Simulation summary

## substitutional Ru at a site 4.4 Å below the Mo(110) surface
rev-vdW-DF2 results
remark: this method missed its lab check on pure metals
Ru_Mo defect formation energy with chemical potentials from solid Ru and solid Mo: 0.61 eV

## Zn-doped Ir(100) (one substitutional Zn in the topmost layer)
BEEF-vdW on rescaled rev-vdW-DF2 geometries results
remark: the same calculation in rev-vdW-DF2 missed its lab check on pure metals; the real surface reconstructs, unlike this one
Zn_Ir defect formation energy with chemical potentials from solid Zn and solid Ir: -0.92 eV
solute segregation energy (zero at the corresponding site 3.8 Å deep, negative where this site is more stable): -0.93 eV

## MoSi2(112) (tetragonal, Si termination) with O on one top-plane Si site, oxygen relaxes away from the ideal site
RPBE on rescaled rev-vdW-DF2 geometries results
remark: the same calculation in rev-vdW-DF2 missed its lab check on pure metals
E_f(O_Si) referenced to H2O(g) − H2(g) and solid Si: 0.32 eV
solute segregation energy (zero at the corresponding site 4.4 Å deep, negative where this site is more stable): -3.55 eV

## Sb substituting for one Ti atom at a depth of 4.7 Å in Si-terminated C54 TiSi2(111), c > b > a cell setting
r²SCAN+rVV10 on rescaled rev-vdW-DF2 geometries results
remark: the same calculation in rev-vdW-DF2 missed its lab check on pure metals; the clean surface is partly reconstructed
formation energy of substitutional Sb at the Ti site relative to SbH3(g) − 3/2 H2(g) and Ti(s): 4.07 eV

## Al in place of one Si atom 1.6 Å below the Ni/Si-terminated NiSi(010) surface, axes b < a < c
BEEF-vdW on rescaled rev-vdW-DF2 geometries results
remark: the same calculation in rev-vdW-DF2 missed its lab check on pure metals
Al_Si defect formation energy with chemical potentials from solid Al and solid Si: -0.02 eV
solute segregation energy (zero at the corresponding site 5.0 Å deep, negative where this site is more stable): 0.03 eV

## substitutional Ni at a site 4.6 Å below the Ru(10-10) surface
BEEF-vdW on rescaled rev-vdW-DF2 geometries results
remark: the same calculation in rev-vdW-DF2 missed its lab check on pure metals
substitutional formation energy referenced to ferromagnetic solid Ni and to solid Ru: 0.31 eV

## Al/Ru-terminated RuAl(110) with one Al atom 2.1 Å below the surface replaced by W
RPBE on rescaled rev-vdW-DF2 geometries results
remark: the same calculation in rev-vdW-DF2 missed its lab check on pure metals
W_Al defect formation energy with chemical potentials from solid W and solid Al: 0.27 eV
solute segregation energy (zero at the corresponding site 4.2 Å deep, negative where this site is more stable): -0.02 eV

## substitutional Sn at a site 3.7 Å below the Rh(100) surface
BEEF-vdW on rescaled rev-vdW-DF2 geometries results
remark: the same calculation in rev-vdW-DF2 missed its lab check on pure metals
energy change on replacing one rhodium atom with tin (source: solid α-tin, sink: solid rhodium): -0.57 eV

## Al-doped Cu(111) (one substitutional Al in the topmost layer)
RPBE on rescaled rev-vdW-DF2 geometries results
remark: the same calculation in rev-vdW-DF2 missed its lab check on pure metals
Al_Cu defect formation energy with chemical potentials from solid Al and solid Cu: -0.68 eV
solute segregation energy (zero at the corresponding site 4.1 Å deep, negative where this site is more stable): 0.02 eV